Computed values

clean Ru(0001) surface, surface Ru atom (bonded to 9 Ru, and to C and Ru of the adsorbate; 0.1 Å below the adsorbate-free surface's top heavy atom) beside reacted tricarbonyl(2,3-dimethylbutadiene)ruthenium (split into C8H10O2Ru (on Ru) and CO (on Ru)), adsorption density 0.99 nm⁻² by r²SCAN+rVV10 (remark: other products may be lower) => smallest bond length d(Ru–Ru) 2.55 Å, Ru-Ru bond length (max) 2.75 Å, Ru–C bond length to the adsorbate 2.07 Å, Ru–Ru bond length to the adsorbate 2.57 Å